According to r2SCAN+rVV10, against HSE06's band edges, arsenic-site titanium in As16S17 in P1 has a defect's donor level, below the conduction-band bottom of 1.76 eV, a defect's acceptor level, above the valence-band top of 1.35 eV, a defect's deepest level, from the nearer band edge of 1.18 eV, a peak of the defect's emission of 0.88 eV and a defect's classical barrier to capture of 0.41 eV.
At the HSE level, TlAsO3 in R-3 shows a calculated band gap of 3.82 eV.